Simulation summary

hybrid DFT (HSE06) run on Tl₂Hg₃Se₄ (space group C2/c, No. 15), Mg on the Tl site, sublattice concentration 1/8 (remark: doubtful: it includes the strain energy of another functional's geometry) finished: substitution energy = -0.38 eV
PET-MAD-S 1.6 (machine-learned potential) run on FeAl₆ (space group Cmcm, No. 63), Zr on the Al site (site 2 of 3), sublattice concentration 1/24 finished: substitution energy = -0.27 eV